formula & case & method & remark & result \\
\hline
amorphous Ga-Zn oxide (Ga:Zn = 1:2) & Zn atom (bonded to 4 O; 3.48 Å from the defect) at an O vacancy (charge 0; the missing O was bonded to 1 Ga and 2 Zn; nearest metals Zn at 1.6 Å, Zn at 1.6 Å, Ga at 1.6 Å, Zn at 3.3 Å and Zn at 3.4 Å) & LAK on r²SCAN geometries & such values missed their lab check; a learned potential made the glass & quadrupole coupling C_Q of ⁶⁷Zn 37.2 MHz \\
amorphous In-Zn-O with In:Zn = 1:3 & Zn atom (bonded to 4 O at 1.96 to 2.08 Å) (the lower in coupling of 2 such), defect-free, quenched sample 5 & r2SCAN & such values missed their lab check; a learned potential made the glass & quadrupole coupling C_Q of ⁶⁷Zn 17.9 MHz; field-gradient asymmetry η 0.58 \\
amorphous Ga-Zn oxide (Ga:Zn = 1:5) & Zn atom (bonded to 4 O at 1.95 to 1.99 Å) (the higher in coupling of 2 such), defect-free, quenched sample 7 & HSE06 on r²SCAN geometries & such values missed their lab check; a learned potential made the glass & quadrupole coupling C_Q of ⁶⁷Zn 14.1 MHz \\
amorphous Ga-Zn oxide (Ga:Zn = 1:1) & Zn atom (bonded to 4 O at 1.92 to 2.08 Å), defect-free, quenched sample 6 & r2SCAN & such values missed their lab check; a learned potential made the glass & quadrupole coupling C_Q of ⁶⁷Zn -15.4 MHz; field-gradient asymmetry η 0.88 \\
amorphous 1:3:6 indium-gallium-zinc oxide & Zn atom (bonded to 5 O; to 4 O without the defect; 3.68 Å from the defect) at an O vacancy holding one H (charge -1; as H on metal; the missing O was bonded to 1 Ga and 2 Zn; nearest metals Ga at 1.8 Å, Zn at 1.9 Å, Zn at 2.5 Å, Ga at 2.9 Å and Zn at 3.4 Å) & r2SCAN & such values missed their lab check; a learned potential made the glass; it may ionize in a larger cell; metals trap two of the electrons, and in HSE06 such forms are almost never as stable as charge +1 & quadrupole coupling C_Q of ⁶⁷Zn 12.4 MHz; field-gradient asymmetry η 0.70 \\
amorphous In-Zn oxide (In:Zn = 1:5) & Zn atom (bonded to 5 O at 2.00 to 2.17 Å), defect-free, quenched sample 3 & HSE06 on r²SCAN geometries & such values missed their lab check; a learned potential made the glass & quadrupole coupling C_Q of ⁶⁷Zn 18.7 MHz \\
amorphous 1:1:2 indium-gallium-zinc oxide & Zn atom (neighbours O at 1.90, 2.01 and 2.07 Å; H at 1.68 Å; nearest metal Zn at 2.63 Å; 1.68 Å from the defect) at interstitial H (charge -1; as H on metal; nearest metals Zn at 1.7 Å, Zn at 1.8 Å, Zn at 2.8 Å, Zn at 3.0 Å and In at 3.0 Å) & HSE06 on r²SCAN geometries & such values missed their lab check; a learned potential made the glass; usually not the lowest form at this charge; the sign means little, as η is near 1 & quadrupole coupling C_Q of ⁶⁷Zn -25.4 MHz; field-gradient asymmetry η 0.98 \\
amorphous Ga-Zn-O with Ga:Zn = 2:1 & Zn atom (bonded to 4 O at 1.88 to 2.22 Å), defect-free, quenched sample 7 & HSE06 on r²SCAN geometries & such values missed their lab check; a learned potential made the glass & quadrupole coupling C_Q of ⁶⁷Zn -31.5 MHz \\
melt-quenched amorphous InGaZnO$_4$ (quench rate 3 K/ps) & Zn atom (bonded to 4 O; 3.70 Å from the defect) at an O vacancy holding one H (charge -1; as H on metal; the missing O was bonded to 2 In and 1 Zn; nearest metals In at 1.8 Å, In at 1.9 Å, Zn at 2.2 Å, Ga at 3.3 Å and Zn at 3.5 Å) & r2SCAN & such values missed their lab check; a learned potential made the glass; it may ionize in a larger cell; metals trap two of the electrons, and in HSE06 such forms are almost never as stable as charge +1 & quadrupole coupling C_Q of ⁶⁷Zn -20.0 MHz; field-gradient asymmetry η 0.71 \\
amorphous 3:2:1 indium-gallium-zinc oxide & Zn atom (bonded to 4 O at 1.88 to 2.08 Å), defect-free, quenched sample 7 & r2SCAN & such values missed their lab check; a learned potential made the glass & quadrupole coupling C_Q of ⁶⁷Zn -24.4 MHz; field-gradient asymmetry η 0.49 \\
amorphous 1:4:1 indium-gallium-zinc oxide & Zn atom (bonded to 4 O; 3.23 Å from the defect) at an O vacancy holding one H (charge -1; as H on metal; the missing O was bonded to 2 Ga and 1 Zn; nearest metals Ga at 1.5 Å, Ga at 1.5 Å, Zn at 2.1 Å, Zn at 3.5 Å and Zn at 3.6 Å) & HSE06 on r²SCAN geometries & such values missed their lab check; a learned potential made the glass; metals trap two of the electrons, and in HSE06 such forms are almost never as stable as charge +1 & quadrupole coupling C_Q of ⁶⁷Zn 16.2 MHz \\
amorphous 2:1:3 indium-gallium-zinc oxide & Zn atom (bonded to 4 O at 1.96 to 2.04 Å), defect-free, quenched sample 4 & r2SCAN & such values missed their lab check; a learned potential made the glass & quadrupole coupling C_Q of ⁶⁷Zn 16.5 MHz; field-gradient asymmetry η 0.23 \\